Computed values

Cu3NiSi4O12 in P2/m
functional: r2SCAN+U
bulk modulus B_0: 47 GPa

V2SiO4 in Pmma
functional: r2SCAN+U
bulk modulus B_0: 193 GPa

Zn3In4Te9 in C2
functional: r2SCAN+rVV10
bulk modulus B_0: 33 GPa

MgBePN3 in Cc
functional: DFT-r2SCAN
bulk modulus B_0: 196 GPa

Gd3RuO6 in P21/c
functional: DFT-r2SCAN
bulk modulus B_0: 167 GPa

vanadium(III) oxyfluoride in P1
functional: r2SCAN+U
bulk modulus B_0: 162 GPa

MgFe5As6 in P21/m
functional: DFT-r2SCAN
bulk modulus B_0: 68 GPa

Zr2SnSb3 in P-4m2
functional: DFT-r2SCAN
bulk modulus B_0: 91 GPa

V4O5 in I4/m
functional: DFT-r2SCAN
bulk modulus B_0: 191 GPa

holmium chromate in P21/c
functional: DFT-r2SCAN
bulk modulus B_0: 120 GPa

FeMoF6 in P2/c
functional: r2SCAN+U
bulk modulus B_0: 49 GPa

cobalt digermanide in Cmce
functional: DFT-r2SCAN
bulk modulus B_0: 146 GPa

NiScO2 in R-3m
functional: r2SCAN+U
bulk modulus B_0: 148 GPa

In7P5S3 in R3m
functional: r2SCAN+rVV10
bulk modulus B_0: 55 GPa

FeGaN2 in P3m1
functional: DFT-r2SCAN
bulk modulus B_0: 185 GPa

Ti4B2N in C2/m
functional: DFT-PBEsol
bulk modulus B_0: 202 GPa

Ti2V11Al3 in Pm-3m
functional: DFT-r2SCAN
bulk modulus B_0: 141 GPa

rutile iridium oxide
functional: DFT-r2SCAN
bulk modulus B_0: 299 GPa

Fe2VO5 in Cmc21
functional: r2SCAN+U
bulk modulus B_0: 183 GPa

technetium dinitride in P21/c
functional: DFT-r2SCAN
bulk modulus B_0: 358 GPa

TaMn2Fe6 in Imm2
functional: DFT-r2SCAN
bulk modulus B_0: 152 GPa

manganese ferrite in R-3
functional: DFT-r2SCAN
bulk modulus B_0: 115 GPa
observed: MnFe2O4 (spinel, Fd-3m): bulk modulus = 185 GPa

V3Si4O10F2 in C2/m
functional: r2SCAN+rVV10
bulk modulus B_0: 56 GPa

Na6BaI8 in Fm-3m
functional: DFT-r2SCAN
bulk modulus B_0: 14 GPa